Calculated properties

PET-OMAD-S (machine-learned potential) gives tetragonal Al3SbAs2 (space group I-4m2, No. 119) a G_Hill of 32.39 GPa, a Hill-averaged Young's modulus of 82.43 GPa, an elastic stiffness coefficient c11 of 109.1 GPa, an elastic stiffness coefficient c12 of 26.32 GPa, an elastic stiffness coefficient c13 of 46.33 GPa and an elastic stiffness coefficient c33 of 87.73 GPa.

DFT (PBEsol) predicts that tetragonal GaAlN2 (space group P4/mmm, No. 123) ([110] axis strained uniaxially by +0.75%) has a vt (polycrystal) of 5.585 km/s and a Debye temperature ΘD from the average sound velocity of 885.6 K.